TaSiC2 [Cm], Ge substituting for C (site 5 of 8), 1 in 24 by PBEsol (remark: doubtful: it relaxed to a cell whose proportions differ from the given one's by over 8%) -> substitution energy E_sub 2.70 eV
ScInGaN3 [C2/m], Al_Ga (site 1 of 2), 1 out of 4 by HSE06 (remark: doubtful: it includes the strain energy of another functional's geometry) -> substitution energy E_sub -2.10 eV